Simulation summary

| Crystal | Space group | Case | experiment | Theory | Remark | Result |
|---|---|---|---|---|---|---|
| KRbEu2O4 | P2/m | 1 + 1 superlattice | - | HSE06 | - | largest atomic spin magnetic moment 5.927 Bohr magnetons |
| rhombohedral Sc$_{4}$RuCuAgGa | R3m, No. 160 | 1 + 1 superlattice | - | r2SCAN | - | density of states within about 0.4 eV of the Fermi energy 0.561 states/eV per atom |
| TiMoSe2Te2 | P3m1 | - | - | rev-vdW-DF2 | - | density of states within about 0.4 eV of the Fermi energy 0.510 states/eV per atom |
| orthorhombic ordered Sn$_{0.5}$Ge$_{0.5}$Se$_{2}$ | P222$_{1}$, No. 17 | 2 + 2 superlattice | - | PBEsol | - | formation enthalpy -0.2 eV per atom |
| trigonal Au$_{3}$CuIn | P3m1, No. 156 | - | - | HSE06 | doubtful: it includes the strain energy of another functional's geometry | formation enthalpy 0.0 eV per atom |
| tetragonal Rb$_{2}$CuAuC$_{4}$ | P4/mmm, No. 123 | 2 + 2 superlattice | - | N12-SX | - | calculated E$_{g}$ 2.8 eV |
| monoclinic Hg$_{3}$S$_{2}$Se | Cc, No. 9 | - | - | PET-MAD-S 1.6 (machine-learned potential) | - | volume 27 Å³ per atom |
| rock-salt VC | Fm$\bar{3}$m, No. 225 | - | - | WC | - | density of states within about 0.4 eV of the Fermi energy 0.564 states/eV per atom |
| orthorhombic Pd$_{5}$Sn | Cmmm, No. 65 | - | - | rMS-RPBEl | doubtful: it includes the strain energy of another functional's geometry | formation enthalpy -0.4 eV per atom |
| Ag2AlFeCl6I2 | P1 | 2 + 2 superlattice | - | HSE06 | - | formation enthalpy -1.0 eV per atom |
| cubic TiTcNiAl | F$\bar{4}$3m, No. 216 | - | - | RPA@r2SCAN | - | formation enthalpy -0.5 eV per atom |
| tetragonal Zr$_{2}$Si | P4/nmm, No. 129 | - | Zr2Si (tetragonal, I4/mcm): band gap 0 eV (metallic, no gap) | HSE06 | - | calculated E$_{g}$ 0.0 eV |
| hexagonal Zr$_{2}$CuP$_{2}$ | P6$_{3}$/mmc, No. 194 | - | - | PET-MAD-S 1.6 (machine-learned potential) | - | volume 17 Å³ per atom |
| rhombohedral Er$_{2}$Ir$_{3}$Ga | R$\bar{3}$m, No. 166 | - | - | PBEsol | - | formation enthalpy -0.8 eV per atom |
| CuHg2BS4 | I-4 | - | - | r2SCAN+D3(BJ) | doubtful: it includes the strain energy of another functional's geometry | formation enthalpy -0.4 eV per atom |
| tetragonal CaRhSi | P4/nmm, No. 129 | - | - | PET-OMat-S (machine-learned potential) | - | formation enthalpy -0.8 eV per atom |
| YbNi2As2 | I4/mmm | - | - | PBEsol | - | calculated E$_{g}$ 0.0 eV |
| tetragonal ordered HgSn$_{0.5}$Ge$_{0.5}$AsP | P$\bar{4}$, No. 81 | 2 + 2 superlattice | - | MACE-MPA-0 (machine-learned potential) | - | volume 26 Å³ per atom |
| hexagonal ordered HfNbCSe$_{0.5}$S$_{0.5}$ | P$\bar{6}$m2, No. 187 | 1 + 1 superlattice | - | PET-OMAD-S (machine-learned potential) | - | G$_{H}$ 104.1 GPa; E$_{VRH}$ 261.1 GPa; C$_{11}$ 288.0 GPa; C$_{12}$ 99.82 GPa; C$_{13}$ 130.1 GPa; C$_{33}$ 303.3 GPa |
| monoclinic Na$_{2}$NbCl$_{2}$Br$_{4}$ | C2/m, No. 12 | - | - | MVS | - | density of states within about 0.4 eV of the Fermi energy 0.815 states/eV per atom |
| monoclinic ordered Cs$_{0.5}$Rb$_{0.5}$CN | Pc, No. 7 | 2 + 2 superlattice | - | PBEsol | - | volume 23 Å³ per atom |
| rhombohedral Hf$_{3}$Zr$_{3}$PtPd | R$\bar{3}$, No. 148 | 2 + 2 superlattice | - | HSE12s | - | density of states within about 0.4 eV of the Fermi energy 0.805 states/eV per atom |
| tetragonal PdNiGe | P4/nmm, No. 129 | - | - | RPA@r2SCAN | - | formation enthalpy -0.4 eV per atom |
| monoclinic ordered ZrSi$_{0.5}$Ge$_{0.5}$ | P2$_{1}$/c, No. 14 | 2 + 2 superlattice | - | PET-MAD-S 1.6 (machine-learned potential) | - | formation enthalpy -0.9 eV per atom |